First-principles data

hydroxylated wurtzite ZnO(0001), with 5.6 bridging OH per nm², reaction O-H* + Hf(NMe2)4 → O-Hf(NMe2)3* + HNMe2 (first ligand exchange), 1.08 nm² cell by r2SCAN+rVV10 (remark: the polar slab has an unscreened field) -> net Bader charge of the reacting H atom at the saddle point 0.56 e, net Bader charge of the reacting Hf atom at the saddle point 2.59 e, net Bader charge of the reacting N atom at the saddle point -1.23 e
amorphous In-Zn oxide (In:Zn = 5:1), In atom (bonded to 6 O; 3.40 Å from the defect) at interstitial H (charge -1; as a hydroxyl; nearest metals In at 2.5 Å, In at 2.6 Å, In at 2.6 Å, In at 2.7 Å and In at 3.0 Å) by DFT (r2SCAN) (remark: not checked against measurements; a learned potential made the glass; it may ionize in a larger cell; metals trap two of the electrons, and in HSE06 such forms are almost never as stable as charge +1; includes a lasting rearrangement of the glass; without the cell's charged background, about 0.2 eV higher per unit of positive charge; with the core hole its sign may differ) -> initial-state ΔBE(In 1s) vs. the In mean in the defect-free film 0.41 eV, In 1s binding energy shift without final-state effects, relative to the same atom in the absence of the defect 0.10 eV
amorphous WO<sub>3</sub> with an OH density of 4.1 nm⁻², as a model of native W oxide, reaction Ru(PhEt)(Et-chd) → Ru(PhEt)* + Et-chd (Ru(PhEt)(Et-chd) = (1-ethyl-1,4-cyclohexadiene)(ethylbenzene)ruthenium), 1.46 nm² periodic slab model by HSE06-D3(BJ)//r2SCAN+rVV10 (remark: r2SCAN+rVV10 missed its lab check on barriers; a lower path may exist; an electron probably moves on adsorption; crowded by its periodic images; from a constrained structure, not a true saddle; its electronic state is in doubt; may be too low, as electrons probably enter the slab's coarsely sampled conduction band; one patch of a glass that a learned potential made; the adsorbed molecule is an ion) -> reaction barrier from the adsorbed state 1.25 eV
gas-phase dissociative electron attachment e⁻ + Ga(iPr) → Ga⁻ + iPr by PBE0-D3(BJ)//ωB97X-D3(BJ) (remark: not checked against measurements; an atom's spin-orbit lowering may be too small) -> thermodynamic threshold (T = 0 K) 1.80 eV